Simulation summary

compound & system & functional & E_sol(Se_Si) [eV] & Si-site substitutional solution enthalpy of Se at solute saturation [eV] & misfit volume of substitutional selenium on the silicon sublattice [Å³] & Se–vacancy binding energy for Se on the Si site [eV] \\
\hline
MnP-type iridium monosilicide & Se at infinite dilution & r²SCAN & 0.94 & 1.42 & 4.6 & 0.60 \\